Computed values

Crystal, Space group, Case, Functional, Remark, Result
Ba3Au(110) surface, "Cmcm, #63", 4.2 Å thick film, hybrid DFT (HSE06), -, work function 2.36 eV
Sr3HfFe2O9, "P-3m1, #164", "neutral strontium vacancy (site 2 of 2), 45-atom simulation cell", DFT (r2SCAN), -, mean radial displacement of the defect's first coordination shell (positive outward) 0.096 angstrom; maximum host-atom displacement 0.132 angstrom
Ag5Cu4, "P31m, #157", -, hybrid DFT (HSE06), doubtful: it includes the strain energy of another functional's geometry, ΔEf 0.09 eV atom⁻¹
ordered Cs0.5Rb0.5H, "P4/mmm, #123", "barium at the cesium position, 1/8 substitution", DFT (PBEsol), -, energy of substitution 0.58 eV